Crystal & Space group & Functional & Atomic volume [Å³ per atom] \\
\hline
PbSb2S4 & No. 166 & r²SCAN+rVV10+SOC & 24.8 \\
SrYAl2Ga2 & No. 44 & r²SCAN+D3(BJ) & 20.7 \\